formula  system  method  remark  length of the breaking Rh-C bond in the transition state [Å]  rigid-slab imaginary frequency at the first-order saddle point, given as a positive number [cm⁻¹]  q_ads(TS), net Bader charge [e]  change in forward activation energy on including zero-point energy [eV]
reaction Rh(C2H4)2(acac)* → Rh(C2H4)(acac)* + C2H4* on Rh(100)  acac: acetylacetonate  rev-vdW-DF2  DFT didn't follow the whole path  2.13  231  -0.46  -0.03